Computed values

At the DFT-r2SCAN level, SnO2 (P42/mnm) with Ta on 6.25% of the Sn sites (1.7×10²¹ cm⁻³) (periodic array of neutral dopants, at the undoped r2SCAN lattice, no spin-orbit coupling) (remark: not checked against measurements) shows a mean energy of the lowest Ta d level in the conduction band (above the valence band edge) of 3.44 eV, a bottom of the lowest Ta d level in the conduction band (above the valence band edge) of 3.15 eV, a top of the lowest Ta d level in the conduction band (above the valence band edge) of 3.52 eV, a filling of the lowest Ta d level in the conduction band of 7 % and a share on Ta of the lowest Ta d level in the conduction band of 56 %.